Simulation summary

compound; case; theory; remark; result
the gas-phase protolysis TiClI3 + HCl → TiCl2I2 + HI; -; PBE0-D3(BJ)//ωB97X-D3(BJ); the same calculation in ωB97M-V missed its lab check on activation energies; ΔH‡(298 K) relative to separated reactants on the singlet surface 39.7 kJ mol⁻¹
gas-phase abstraction Ni(Me-amd)2 + CH3 → Ni(CH3NC(CH3)NCH2)(Me-amd) + CH4; Me-amd: N,N'-dimethylacetamidinate; PW6B95-D3(BJ)//ωB97X-D3(BJ); the same calculation in ωB97M-V missed its lab check on activation energies; enthalpy of activation at 298 K (doublet pathway, from separated reactants) 15.2 kJ mol⁻¹